Simulation summary

crystal; case; method; remark; thermodynamic charge-state transition energy (0/-1) measured from the valence band top of amorphous Hf0.5Zr0.5O2 [eV]; thermodynamic charge-state transition energy (-1/-2) measured from the valence band top of amorphous Hf0.5Zr0.5O2 [eV]
oxygen vacancy near the a-Hf0.5Zr0.5O2/a-SiO2 interface; 5.6 Å from interface 1 in a-Hf0.5Zr0.5O2, coordinated by 3 Zr; HISS; "one site in one model; the glass itself may hold the carrier; not converged with the cell's size; the same calculation in HSE06 missed its lab check"; 5.36; 5.46